the aqueous cleavage of the B-O bond of [BF3-OH]⁻ by HF with H3O⁺ (explicit solvation by 3 extra waters, 1 molar etchant in preassociated form, direct channel, not via an adduct) was studied in ωB97M-V/C-PCM//B3LYP-D4 (remark: this method missed its lab check), where its ΔG(separated reactants → reactant complex) at 25 °C equals -21.7 kJ/mol.
aqueous Al-O scission with HCl as the etching species (AlCl2(H2O)-OAl(OH)2(H2O) cluster for Al2O3) (route starting with metal binding of the new group, in 1 M pre-associated etchant with 3 extra explicit solvent waters) was studied in r2SCAN-D4/SMD//B3LYP-D4 (remark: this method missed its lab check; includes the metal's uptake of water; the metal may hold too few waters; forms with a further bridge, which can be much lower, were left out), where its ΔG(separated reactants → reactant complex) at 25 °C equals -47.2 kJ/mol, its Gibbs energy of activation for TS1 measured from the separated reactants (Al-Cl formation and H transfer, 25 °C) equals -17.8 kJ/mol, its Gibbs free energy of the intermediate (bond intact, new non-water ligand on the metal) relative to the separated reactants at 25 °C equals -20.8 kJ/mol, its free energy of the second transition state (Al–O bond breaking) relative to the isolated reactants at 25 °C equals 19.9 kJ/mol and its G(product complex) − G(separated reactants) at 25 °C equals -5.3 kJ/mol.
Within PBE0-D3(BJ)/SMD//B3LYP-D4, acid hydrolysis of the Ge–O bond in Ge(OH)3-OSiH3 (a cluster model of SiGe oxide) with aqueous H3O⁺ (with 2 extra explicit water molecules and 1 M etchant, via an associative route) (remark: this method missed its lab check; probably too high, as the hydronium must stay beside the bond) is found to have a ΔG(separated reactants → reactant complex) at 25 °C of 19.1 kJ/mol, a ΔG(INT1, adduct) at 25 °C relative to separated reactants of 42.0 kJ/mol, a relative Gibbs energy of TS2 (hydrogen transfer, 25 °C, separated reactants as zero) of 58.4 kJ/mol, a free energy of intermediate 2 (an adduct) with respect to the isolated reactants at 25 °C of 46.5 kJ/mol, a G(TS3, Ge-O breaking + H transfer) − G(separated reactants) at 25 °C of 51.9 kJ/mol and a G(product complex) − G(separated reactants) at 25 °C of 33.0 kJ/mol.
the aqueous cleavage of the Sn-O bond of Sn(OH)3-OGa(OH)2(H2O) (a cluster model of an oxide of In, Ga, Zn or Sn, such as IGZO or ITO) by water (3 further explicit waters, in pure water, hydrolysis) was studied in LC-ωPBE-D3(BJ)/SMD//B3LYP-D4 (remark: this method missed its lab check; includes the metal's uptake of water; the metal may hold too few waters; forms with a further bridge, which can be much lower, were left out), where its ΔG(separated reactants → reactant complex) at 25 °C equals -65.6 kJ/mol and its G(product complex) − G(separated reactants) at 25 °C equals -53.1 kJ/mol.
Within PBE0-D3(BJ)/SMD//B3LYP-D4, the breaking of the silicon-silicon bond in SiH2(SiH3)-SiH3 (a molecular model of silicon) by the OH⁻ ion in water (with 6 extra explicit water molecules and 1 M etchant, via an associative route) (remark: this method missed its lab check) is found to have a ΔG(separated reactants → reactant complex) at 25 °C of 29.7 kJ/mol, a free energy of the Si–O bond-forming transition state TS1 relative to the isolated reactants at 25 °C of 51.2 kJ/mol, a ΔG(INT1, adduct) at 25 °C relative to separated reactants of 35.9 kJ/mol, a Gibbs free energy ΔG at 25 °C of the second transition state, in which the Si–Si bond breaks, referenced to infinitely separated reactants of 59.4 kJ/mol, a Gibbs free energy of the second intermediate (bond cleaved, new group on the central atom) relative to the separated reactants at 25 °C of 43.1 kJ/mol and a ΔG(separated reactants → H-transfer TS3) at 25 °C of 40.0 kJ/mol.
the Si-N cleavage reaction in silicon nitride wet etching by aqueous OH⁻ (model cluster Si(NH2)3-NH2) (with 2 extra explicit water molecules and 1 M etchant, via an associative route) was studied in PBE0-D3(BJ)/SMD//B3LYP-D4 (remark: this method missed its lab check), where its ΔG(separated reactants → reactant complex) at 25 °C equals 22.8 kJ/mol, its Gibbs energy of activation for TS1 measured from the separated reactants (Si-O formation and H transfer, 25 °C) equals 74.8 kJ/mol, its ΔG(INT1, adduct) at 25 °C relative to separated reactants equals 42.5 kJ/mol, its free energy of intermediate 2 (an adduct) with respect to the isolated reactants at 25 °C equals 28.5 kJ/mol, its Gibbs free energy of TS3 (Si-N bond cleavage) relative to the separated reactants at 25 °C equals 36.6 kJ/mol and its G(product complex) − G(separated reactants) at 25 °C equals -30.5 kJ/mol.
Within PBE0-D3(BJ)/SMD//B3LYP-D4, Si-N bond breaking by aqueous N(CH3)4⁺/OH⁻ etchant in the Si nitride model cluster Si(NHSiH3)(OH)2-NHSiH3 (1 M pre-complexed etchant, +3 explicit H2O, associative route) (remark: this method missed its lab check) is found to have a ΔG(separated reactants → reactant complex) at 25 °C of -20.4 kJ/mol, a free energy of the Si–O bond-forming transition state TS1 relative to the isolated reactants at 25 °C of 40.2 kJ/mol, a ΔG(INT1, adduct) at 25 °C relative to separated reactants of 13.4 kJ/mol, a relative Gibbs energy of TS2 (hydrogen transfer, 25 °C, separated reactants as zero) of 39.4 kJ/mol, a free energy of intermediate 2 (an adduct) with respect to the isolated reactants at 25 °C of 35.1 kJ/mol and a G(product complex) − G(separated reactants) at 25 °C of -38.2 kJ/mol.
Within PBE0-D3(BJ)/SMD//B3LYP-D4, aqueous Ga-O scission with H2SO4 as the etching species (Ga(OH)2(H2O)-OGa(OH)2(H2O) cluster for Ga2O3) (route starting with metal binding of the new group, in 1 M pre-associated etchant with 3 extra explicit solvent waters) (remark: this method missed its lab check; includes the metal's uptake of water; the metal may hold too few waters; forms with a further bridge, which can be much lower, were left out) is found to have a ΔG(separated reactants → reactant complex) at 25 °C of -51.6 kJ/mol, a free energy of the Ga–O bond-forming transition state TS1 relative to the isolated reactants at 25 °C of -31.3 kJ/mol, a ΔG_TS2 (Ga-O breaking + H transfer, T = 25 °C, relative to the free reactants) of -10.2 kJ/mol and a G(product complex) − G(separated reactants) at 25 °C of -56.5 kJ/mol.
the silicon nitride wet-etch step in which aqueous HF with H3PO4 breaks the Si-N bond of the model cluster Si(NHSiH3)2(NH2)-NHSiH3 (1 M pre-complexed etchant, +3 explicit H2O, associative route) was studied in PBE0-D3(BJ)/SMD//B3LYP-D4 (remark: this method missed its lab check), where its ΔG(separated reactants → reactant complex) at 25 °C equals -19.0 kJ/mol, its Gibbs energy of activation for TS1 measured from the separated reactants (Si-F formation and H transfer, 25 °C) equals 21.6 kJ/mol, its ΔG(INT1, adduct) at 25 °C relative to separated reactants equals -43.1 kJ/mol, its relative Gibbs energy of TS2 (hydrogen transfer, 25 °C, separated reactants as zero) equals -41.9 kJ/mol, its free energy of intermediate 2 (an adduct) with respect to the isolated reactants at 25 °C equals -44.8 kJ/mol and its Gibbs free energy of TS3 (Si-N bond cleavage) relative to the separated reactants at 25 °C equals -22.3 kJ/mol.
the HF-induced splitting of the Si–N bond in a water-solvated silicon nitride cluster (SiF3-NHSiH3) (+1 explicit H2O, [etchant] = 1 M, associative route) was studied in ωB97M-V/C-PCM//B3LYP-D4 (remark: this method missed its lab check), where its ΔG(separated reactants → reactant complex) at 25 °C equals 29.1 kJ/mol, its Gibbs energy of activation for TS1 measured from the separated reactants (Si-F formation and H transfer, 25 °C) equals 38.7 kJ/mol, its ΔG(INT1, adduct) at 25 °C relative to separated reactants equals 44.8 kJ/mol, its relative Gibbs energy of TS2 (hydrogen transfer, 25 °C, separated reactants as zero) equals 64.5 kJ/mol, its free energy of intermediate 2 (an adduct) with respect to the isolated reactants at 25 °C equals -27.1 kJ/mol and its ΔG(isolated reactants → TS3) at 25 °C with the Si-O bond forming in TS3 equals -18.7 kJ/mol.
the aqueous oxidation of the Si-Si bond of SiF3-SiH2PH2 (a cluster model of phosphorus-doped silicon) by HO2⁻ (multistep oxidation in 1 M etchant with 3 extra explicit solvent waters) was studied in DLPNO-CCSD(T)/CBS//B3LYP-D4 plus ωB97M-V/SMD solvation (remark: this method missed its lab check), where its ΔG(separated reactants → reactant complex) at 25 °C equals 19.9 kJ/mol, its Gibbs energy of the addition intermediate at 25 °C measured from the isolated reactants equals -54.2 kJ/mol, its Gibbs energy of the second transition state relative to the separated reactants (2 Si-O bonds form, Si-Si breaks, O-O breaks and H transfer, 25 °C) equals -31.7 kJ/mol and its G(product complex) − G(separated reactants) at 25 °C equals -615.8 kJ/mol.
the aqueous cleavage of the Si-P bond of Si(OH)3-PH2 (a cluster model of phosphorus-doped silicon) by HF (with 3 extra explicit water molecules and 1 M etchant, via an associative route) was studied in PBE0-D3(BJ)/SMD//B3LYP-D4 (remark: this method missed its lab check), where its ΔG(separated reactants → reactant complex) at 25 °C equals 15.1 kJ/mol, its relative Gibbs free energy of TS1 (Si-F bond forming and 2 H transfers, 25 °C, separated reactants set to zero) equals 60.8 kJ/mol, its Gibbs energy of the addition intermediate at 25 °C measured from the isolated reactants equals 36.5 kJ/mol, its ΔG_TS2 (Si-P breaking + H transfer, T = 25 °C, relative to the free reactants) equals 47.4 kJ/mol and its G(product complex) − G(separated reactants) at 25 °C equals -78.1 kJ/mol.